Computed values

At the PBEsol level, Ga2AlPAs2 (P3m1) shows an electron effective mass of 0.09 mₑ. According to PBEsol+D3, a nanosheet of As₂Te₃ (C2/m, no. 12) (number of layers: 4) has an electron effective mass of 0.88 mₑ. At the PBEsol+D3 level, In2AlPAs2 (P3m1) shows an electron effective mass of 0.04 mₑ. According to PBEsol, MgHfO₃ (C2/m, no. 12) has an electron effective mass of 1.56 mₑ. At the PBE level, MgZnGaAl₃O₈ (R3m, no. 160) shows an electron effective mass of 0.33 mₑ. According to PBE, a nanosheet of Sb₄Se₃Te₃ (Pm, no. 6) (1L nanosheet) has an electron effective mass of 0.11 mₑ. According to r2SCAN, Zn₂Cd₆S₃Se₅ (Cm, no. 8) has an electron effective mass of 0.12 mₑ. According to LDA, a sheet of In2SeS (R3m) (1 layer) has an electron effective mass of 0.20 mₑ.